DFT results

[rev-vdW-DF2] Mo2SeTe3 in No. 187, biaxial ε∥ = +1%, (0001) plane: strain energy per atom = 2.207 meV per atom, avg. in-plane stress (+ = tension) = 1.559 GPa
[SevenNet-0 (machine-learned potential)] HfCo2PdSi4 in Pm, -2.25% biaxial strain in the (010) plane: strain energy per atom = 5.076 meV per atom, avg. in-plane stress (+ = tension) = -2.407 GPa
[rev-vdW-DF2] WMoTe4 in No. 187, biaxial ε∥ = -1.5%, (0001) plane (remark: doubtful): strain energy per atom = 5.747 meV per atom
[PET-MAD-S 1.6 (machine-learned potential)] titanium dioxide(B) in No. 12, +0.75% uniaxial strain parallel to [010]: strain energy per atom = 0.477 meV per atom, uniaxial stress (+ tensile, − compressive) = 1.702 GPa
[PBE+D3(BJ)] selenium (Se) in No. 152, biaxial ε∥ = -1.2%, (0001) plane: strain energy per atom = 1.224 meV per atom, avg. in-plane stress (+ = tension) = -0.394 GPa
[DFT-PBEsol] hexagonal lanthanum oxide in No. 164, biaxial ε∥ = +0.8%, (0001) plane: strain energy per atom = 1.379 meV per atom, avg. in-plane stress (+ = tension) = 1.818 GPa
[DFT-r2SCAN] ZrSeTe, two-dimensional (2D) nanosheet, biaxial strain ε∥ = +3%: strain energy per atom = 14.93 meV per atom, mean in-plane 2D stress (positive = tensile) = 1.879 N/m
[PBE+D3(BJ)] InVSe4 in No. 31, biaxial ε∥ = +1.6%, (001) plane: strain energy per atom = 3.284 meV per atom, avg. in-plane stress (+ = tension) = 1.555 GPa
[DFT-PBEsol] ScAl3O6 in P-3m1, -3% biaxial strain in the (0001) plane: strain energy per atom = 26.85 meV per atom, avg. in-plane stress (+ = tension) = -15.31 GPa
[CHGNet 0.3.0 (machine-learned potential)] vacancy-ordered double perovskite cesium hexachlorostannate, ε_biax = -3% in the (001) plane, all other strains zero: strain energy per atom = 3.608 meV per atom, avg. in-plane stress (+ = tension) = -0.622 GPa
[DFT-PBEsol] argutite (germanium dioxide), biaxial ε∥ = +1.2%, (001) plane: strain energy per atom = 2.593 meV per atom, avg. in-plane stress (+ = tension) = 4.014 GPa
[SevenNet-l3i5 (machine-learned potential)] niobium arsenide (NbAs) in No. 109, +3.6% [001] uniaxial strain, lateral dimensions fixed: strain energy per atom = 13.51 meV per atom, uniaxial stress (+ tensile, − compressive) = 6.457 GPa
[DFT-PBE] K3RbSeTe4 in No. 44, biaxial ε∥ = -0.5%, (001) plane: strain energy per atom = 0.326 meV per atom, avg. in-plane stress (+ = tension) = -0.131 GPa
[rigid-ion Morse (force field)] Ba2ZrSnO6 in No. 123, ε_biax = +1% in the (001) plane, all other strains zero: strain energy per atom = 3.589 meV per atom, avg. in-plane stress (+ = tension) = 3.862 GPa
[PBE+D3] PbZn3Se2Te2 in No. 8, ε_biax = +2.4% in the (010) plane, all other strains zero: strain energy per atom = 8.005 meV per atom, avg. in-plane stress (+ = tension) = 1.702 GPa
[PET-OMAD-S (machine-learned potential)] cadmium diarsenide (CdAs2) in No. 98, ε_biax = +2% in the (001) plane, all other strains zero: strain energy per atom = 4.814 meV per atom, avg. in-plane stress (+ = tension) = 1.486 GPa